crystal	space group	case	theory	remark	result
ferroelectric lithium niobate	-	B substitutional on Nb (B<sub>Nb</sub>)	DD-RSH-CAM	-	d<sub>NN</sub>(B–O) at q = +4 1.37 Å; off-center displacement of B (charge state +4) 1.57 Å; d<sub>NN</sub>(B–O) at q = +3 1.37 Å; off-center displacement of B (charge state +3) 1.55 Å; d<sub>NN</sub>(B–O) at q = -2 1.38 Å; off-center displacement of B (charge state -2) 1.03 Å
YAG (YAG)	Ia-3d, cubic	B substitutional on Y (B<sub>Y</sub>)	HSE06	this charge state isn't settled	d<sub>NN</sub>(B–O) at q = +3 1.49 Å; off-center displacement of B (charge state +3) 1.05 Å
B-niobium(V) oxide	-	B substitutional on Nb (B<sub>Nb</sub>)	DD-RSH-CAM	-	d<sub>NN</sub>(B–O) at q = +3 1.36 Å; off-center displacement of B (charge state +3) 1.58 Å; d<sub>NN</sub>(B–O) at q = +2 1.35 Å; off-center displacement of B (charge state +2) 1.60 Å; d<sub>NN</sub>(B–O) at q = -2 1.33 Å; off-center displacement of B (charge state -2) 1.19 Å
cubic La2O3	Ia-3	B on O's site	HSE06	-	d<sub>NN</sub>(B–O) at q = +5 1.38 Å; off-center displacement of B (charge state +5) 3.02 Å; d<sub>NN</sub>(B–O) at q = +4 1.38 Å; off-center displacement of B (charge state +4) 3.14 Å; d<sub>NN</sub>(B–O) at q = +2 1.39 Å; off-center displacement of B (charge state +2) 2.51 Å